DFT results

- H interstitial near the interface between HfO2 and In-terminated InP(001), 1.3 Å into the InP from interface 2, the lower cation-terminated (001) face of InP against HfO2, bonded to 1 O at charge +1, bonded to 1 Hf + 1 In at charge -1: HSE (remark: one site in one model; one charge is only metastable; its depth differs with its charge; this method missed its lab check; includes rebonding) vertical transition level relative to the valence band maximum of InP, q = 0 → +1 0.79 eV, reorganization energy in the final charge state, q = 0 → +1 2.46 eV, total mass-weighted displacement, +1/0 8.9 amu^½ Å